Crystal; Space group; System; Method; Formation energy [eV per atom]
YAgSeS; P3m1; 1 + 1 superlattice; RPA@r2SCAN; -1.49
BiMnRu2; Fm-3m; -; r2SCAN+rVV10; 0.10